DFT results

Within r2SCAN + harmonic transition-state theory, a Ge dangling bond with mixed back-bonding (two Si, one Ge) near SiO2-covered relaxed Si0.5Ge0.5(001) (0.5 Å into the Si0.5Ge0.5 from interface 2, total charge 0, reaction: Ge-H + NH3 → Ge-NH2 + H2) (remark: one path at one site in one model; an end point may not be fully relaxed; only H's modes are counted; no tunnelling; not checked against measurements) is found to have a kr,H/kr,D at 125 °C of 2.3 and a kr,H/kr,D at 400 °C of 2.0.